Simulation summary

InGaZnO₄ in the amorphous state, O atom (bonded to 1 In, 1 Ga and 2 Zn; 2.76 Å from the defect) at an O vacancy (charge +2; the missing O was bonded to 1 In, 2 Ga and 1 Zn; nearest metals In at 2.3 Å, Zn at 2.3 Å, Ga at 2.4 Å, Ga at 2.7 Å and Ga at 2.9 Å) | r2SCAN meta-GGA (remark: such values missed their lab check; a learned potential made the glass; includes a lasting rearrangement of the glass) | ¹⁷O NMR quadrupolar coupling parameter C_Q: 1.45 MHz | electric field gradient asymmetry parameter: 0.85